Relaxed structures from a DFT study of Ge on La's site in La2O3 (P-3m1)

They can include metastable forms and reference structures, such as a clean host or a free molecule. Learned potentials proposed many of the starting structures, and made any amorphous part.

A periodic cell (GeLa47O72, charge -2, net moment 1 μB), relaxed in HSE06:
120
Lattice="0 13.6321 0 11.8057 -6.816 0 0 -6.816 -12.254" pbc="T T T"
O 9.839 -10.209 -12.226
O 1.967 -3.446 -12.222
O 5.905 -3.407 -12.228
O 0.046 -0.093 -12.246
O 2.007 3.029 -12.195
O 4.154 -6.655 -12.117
O 11.594 0.205 -12.088
La 1.959 5.704 -10.893
La 9.837 -7.983 -10.754
La 5.849 -7.91 -10.756
La 7.878 -4.526 -10.755
La 5.905 -1.155 -10.752
La 9.888 -1.075 -10.768
La 0.063 2.236 -10.761
La 11.794 -11.376 -10.704
La 3.957 -4.563 -10.713
La 1.958 -1.192 -10.69
La 3.868 2.239 -10.741
La 7.858 2.278 -10.744
O 9.846 -5.689 -10.171
O 7.907 -2.259 -10.153
O 0.045 4.545 -10.172
O 3.876 4.548 -10.152
O 7.834 -9.082 -10.142
O 1.973 -5.718 -10.077
O 5.884 1.127 -10.147
O 11.788 -9.087 -10.019
O 5.946 -5.643 -10.031
O 3.948 -2.274 -10.039
O 1.96 1.031 -9.983
O 9.803 1.186 -10.018
O 9.804 -7.964 -8.356
O 7.882 -4.511 -8.361
O 7.85 2.288 -8.36
O 5.85 -7.946 -8.332
O 5.935 -1.16 -8.35
O 9.878 -1.123 -8.344
O 0.031 2.286 -8.339
O 3.891 2.284 -8.318
O 1.965 5.667 -8.283
O 0.036 -4.53 -8.203
O 3.917 -4.54 -8.23
O 1.965 -1.202 -8.221
La 9.85 -5.676 -7.687
La 7.909 -2.27 -7.682
La 5.886 1.139 -7.681
La 0.004 4.534 -7.684
La 3.92 4.526 -7.683
La 7.841 4.534 -7.675
La 1.971 7.891 -7.654
La 11.74 -9.035 -7.583
La 5.948 -5.663 -7.643
La 3.987 -2.241 -7.599
La 1.955 1.077 -7.57
La 9.805 1.171 -7.631
O 11.497 -6.686 -6.28
O 4.254 0.133 -6.256
O 9.697 3.383 -6.264
O 7.826 -6.793 -6.179
O 5.998 -3.437 -6.186
O 9.776 -3.356 -6.174
O 7.887 0.005 -6.159
O 5.96 3.451 -6.164
O 11.803 -0.078 -6.109
O 1.957 3.352 -6.125
O 3.946 6.78 -6.09
O 2.035 -3.498 -5.925
La 5.917 -1.078 -4.662
La 9.811 -7.897 -4.624
La 3.943 -4.712 -4.619
La 7.862 -4.514 -4.62
Ge 2.143 -2.009 -4.62
La 9.846 -1.173 -4.627
La 0.03 2.182 -4.589
La 3.91 2.179 -4.593
La 7.887 2.299 -4.615
La 1.958 5.564 -4.618
La 5.896 5.633 -4.626
La 0.023 8.981 -4.574
O 3.984 -2.336 -4.125
O 11.777 -2.332 -3.957
O 7.854 -2.247 -3.954
O 9.816 1.1 -3.965
O 11.42 4.321 -3.951
O 3.956 4.483 -3.965
O 1.986 7.811 -3.959
O 5.944 7.905 -3.956
O 9.8 -5.641 -3.928
O 5.948 1.151 -3.937
O 7.869 4.562 -3.944
O 1.971 1.243 -3.845
O 7.832 -4.502 -2.156
O 9.823 -1.156 -2.164
O 5.824 -1.148 -2.219
O 7.895 2.296 -2.163
O 1.969 5.57 -2.188
O 5.906 5.66 -2.158
O 0.009 8.961 -2.17
O 3.957 9.02 -2.229
O 11.782 -4.556 -2.14
O 3.966 2.253 -2.141
O 9.842 5.733 -2.136
La 3.926 -2.37 -1.572
La 11.764 4.443 -1.642
La 9.816 -5.648 -1.484
La 11.786 -2.295 -1.513
La 7.814 -2.244 -1.53
La 5.916 1.129 -1.499
La 9.817 1.117 -1.517
La 1.964 1.171 -1.526
La 3.951 4.512 -1.516
La 7.907 4.555 -1.518
La 1.989 7.86 -1.51
La 5.921 7.933 -1.512
O 1.953 -1.16 -1.238
O 5.798 -3.377 -0.097
O 7.823 -0.001 -0.066
O 9.899 3.41 -0.113
O 3.902 6.76 -0.018
O 7.868 6.86 -0.018
